## ScMn3Ni8 [P3m1]
DFT (r2SCAN) results
scandium site moment: -0.18 μ_B